Computed values

NbFeSr2O6 (space group C2/m), +2.4% [010] uniaxial strain by HISS (remark: not the ground state) -> net spin moment 0.50 μB per atom
Ni3Pt5 (space group Cmmm), antiferromagnetic order between adjacent (100) planes by MS-B86bl -> net spin moment 0.00 μB per atom
Mn2Ge (space group P-62m) by SCAN+rVV10 -> net spin moment 2.03 μB per atom
CuSiO3 (space group R-3) by HSE06 -> net spin moment 0.20 μB per atom
ordered CeSeBr0.5Cl0.5 (space group P-4m2), -1% [001] uniaxial strain by PBEsol+SOC -> net spin moment 0.30 μB per atom
TiMn2ZnO6 (space group R3), +1.5% (0001) biaxial strain, out-of-plane dimension fixed by PBEsol -> net spin moment 0.20 μB per atom
CoFePd2 (space group Imm2) by HSE03 -> net spin moment 1.53 μB per atom
MnCa2S3 (space group P-3m1) by r²SCAN (remark: not the ground state) -> net spin moment 0.83 μB per atom
ilmenite-type MnGeO3 (space group R-3), -1.5% biaxial strain in the (0001) plane by PBEsol -> net spin moment 0.00 μB per atom
Y2Mn3RuSi4 (space group P-4m2) by PBEsol+SOC -> net spin moment 0.58 μB per atom
PdIrMnTi (space group P42/mmc) by PBEsol -> net spin moment 0.70 μB per atom
CuSc2GeO5 (space group P3m1) by LDA -> net spin moment 0.03 μB per atom
Hf3NiCo2 (space group P-3m1) by PBEsol -> net spin moment 0.07 μB per atom
GaFeCr2N (space group P4/mmm) by LDA -> net spin moment 0.28 μB per atom
Ni6Pd2Co (space group C2/m) by r²SCAN -> net spin moment 0.78 μB per atom
RuAgKCl6 (space group P312) by HLE17 -> net spin moment 0.22 μB per atom
Fe2ZnSi (space group P4/mmm), +4.5% uniaxial strain along [001] by PBEsol+SOC -> net spin moment 0.35 μB per atom
Mo2VSe4Te2 (space group P3m1) by HSE06+D3(BJ) -> net spin moment 0.11 μB per atom
InCoI3 (space group C2/m) by HSE06 -> net spin moment 0.60 μB per atom
CoAuNa2O4 (space group Pm), ε_biax = +2% in the (100) plane by PBEsol -> net spin moment 0.00 μB per atom
TiVO4 (space group Pmc21), +0.75% biaxial strain in the (001) plane by BLYP -> net spin moment 0.17 μB per atom
alpha-Co (space group P63/mmc), -0.8% [1-100] uniaxial strain by PBEsol+SOC -> net spin moment 1.54 μB per atom [measured: unstrained Co (P63/mmc): saturation moment per atom 1.72 μB (from saturation magnetisation)]
MnHf2Se3S3 (space group Cm) by HSE06 -> net spin moment 0.33 μB per atom
Fe2S3 (space group P-31c) by BLYP (remark: doubtful: the result may owe much to the strain of another method's geometry) -> net spin moment 0.36 μB per atom